Simulation summary

| formula | system | theory | shortest nonbonded distance from adsorbate H to surface O [Å] |
|---|---|---|---|
| SiHMe3 adsorbed on bare α-quartz SiO2(0001), closed by siloxane bridges | undissociated, 0.70 molecules/nm² | r2SCAN+rVV10 | 2.57 |